First-principles data

When a C atom (in CH3; bonded to 3 H, and to 3 Ru of the surface) of the adsorbed product of the step NMe2* → NMe* + CH3* (earlier: NMe2 is adsorbed alone) on Ru(0001) (clean surface) (coverage 0.99 per nm²) is calculated with PBEsol ΔSCF on r2SCAN+rVV10 geometries (remark: not checked against measurements; the product may have lower forms), the core-level C 1s binding-energy shift (relative to C bonded to 3 H and N in gaseous HNMe2, after adding the adsorbate-free surface's work function) is -1.94 eV.
We ran DFT (r2SCAN) on substitutional beryllium (Be_C) in C (No. 227) (in its lowest form at each charge) (remark: the spin is unsure) and found that its algebraically smallest eigenvalue of Pij, the elastic dipole tensor, in the 0 charge state (positive if the crystal expands) is 8.4 eV, its P2 (q = 0), elastic dipole tensor eigenvalue with P1 ≤ P2 ≤ P3 (positive for expansion) is 10.4 eV and its largest principal value of the elastic dipole tensor in charge state 0 (positive for lattice expansion) is 17.4 eV.
We ran scalar-relativistic MP2 on a pair of neutral Ge and La atoms in vacuum (lowest electronic state found, relative to the separate atoms) (remark: not checked against measurements) and found that its interaction energy at a separation of 0.4 Å is 4937.9 eV, its interaction energy at a separation of 0.45 Å is 3466.4 eV, its interaction energy at a separation of 0.5 Å is 2516.6 eV, its interaction energy at a separation of 0.6 Å is 1424.6 eV, its interaction energy at a separation of 0.7 Å is 849.6 eV and its interaction energy at a separation of 0.9 Å is 315.0 eV.
We ran transition-state theory on CCSD(T)//PBE0-D3(BJ) on the gas-phase reaction TiI4 + HF → TiFI3 + HI (remark: not checked against measurements; the barrier from the reactants' complex may be much higher) and found that its lg(k′/s⁻¹) at 200 °C and 100 Pa coreactant partial pressure, pseudo-first-order is -1.6, its lg(k′/s⁻¹) at 300 °C and 100 Pa coreactant partial pressure, pseudo-first-order is -0.7 and its lg(k′/s⁻¹) at 400 °C and 100 Pa coreactant partial pressure, pseudo-first-order is 0.0.
When Mo(CO)3 on the (110) surface of molybdenum precovered with 11.4 oxygen atoms per nm² (1.75 nm² cell) is calculated with optB88-vdW//rev-vdW-DF2 (remark: the same calculation in rev-vdW-DF2 missed its lab check on clean surfaces; the layer rearranges into a higher form than its reference, and a lower one may exist; the layer has a lower arrangement that the search missed), the formation energy relative to Mo(s), CH4(g), H2O(g) and H2(g) is 4.94 eV.
We ran DFT (r2SCAN) on an O atom (bonded to 1 Ga and 2 Zn; to 2 Ga and 2 Zn without the defect; 3.03 Å from the defect) at interstitial H (charge -1; as H on metal; nearest metals Ga at 1.6 Å, Ga at 2.4 Å, Zn at 2.5 Å, Zn at 3.0 Å and In at 3.5 Å) in a-InGaZnO (In:Ga:Zn = 2:2:1) (remark: such values missed their lab check; a learned potential made the glass; usually not the lowest form at this charge; includes a lasting rearrangement of the glass) and found that its ¹⁷O quadrupolar coupling constant C_Q is 3.87 MHz and its electric-field-gradient (EFG) asymmetry η is 0.81.
We ran ωB97X-D3(BJ) on gaseous Mo(CO)(NH3)⁻ (quartet, anion of: ammine(carbonyl)molybdenum) and found that its distance between Mo and C is 1.960 Å, its distance between Mo and N is 2.292 Å and its angle subtended at Mo by C and N is 180 °.
When the etch step F2(g) → F (on a further Si) + F (on a further Si), with the surface's Si-Si parted (the first reaction of F2 near the C-Si dimer bond of (*Si)2(*SiH)CH; C in place of the reacting Si atom) on Si(100)(2×1) with two H atoms per dimer (one on each Si) (1.18 nm² cell) is calculated with HSE06-D3(BJ)//r2SCAN+rVV10 (remark: its k-points omit Γ, so the gap may be too wide), the calculated Eg of the thin slab before reaction, surface states included is 2.08 eV, the E_HOMO (slab, before reaction, vs. vacuum) is -5.43 eV, the E_LUMO (slab, before reaction, vs. vacuum) is -3.35 eV and the calculated band gap of the thin slab with adsorbed products, including surface states is 2.11 eV.